With r2SCAN meta-GGA, we obtain for In2RuSbO8 (#13) a shear modulus of 77 GPa and a Young's modulus of 204 GPa.

With r2SCAN+U+rVV10, we obtain for crednerite CuMnO2 a shear modulus of 43.1 GPa and a Young's modulus of 117 GPa.

With r2SCAN meta-GGA, we obtain for Ba4Mn2Hf2O11 (#131) a shear modulus of 88 GPa and a Young's modulus of 219 GPa.

With r2SCAN meta-GGA, we obtain for Mn3CoNiB5 (#63) a shear modulus of 165 GPa and a Young's modulus of 400 GPa.

With DFT (PBEsol), we obtain for Ti4CrAl15 (#87) a shear modulus of 94 GPa and a Young's modulus of 223 GPa.

Calculations on LiV7As8 (C2/m) with r2SCAN meta-GGA yield a shear modulus of 65 GPa and a Young's modulus of 160 GPa.

With r2SCAN meta-GGA, we obtain for MnPdPt (#47) a shear modulus of 75 GPa and a Young's modulus of 198 GPa.

With r2SCAN meta-GGA, we obtain for CuBeSCl (#160) a shear modulus of 37 GPa and a Young's modulus of 96 GPa.

Calculations on germanium selenide (#198) with r2SCAN meta-GGA yield a shear modulus of 12.4 GPa and a Young's modulus of 29.3 GPa.

Calculations on Li2Mn2GeO5 (Cmc21) with r2SCAN+U yield a shear modulus of 32 GPa and a Young's modulus of 84 GPa.

With r2SCAN+U, we obtain for Mn3VO4 (#65) a shear modulus of 74 GPa and a Young's modulus of 193 GPa.

Calculations on CdIn2SiAs4 (#121) with r2SCAN+rVV10 yield a shear modulus of 31 GPa and a Young's modulus of 80 GPa.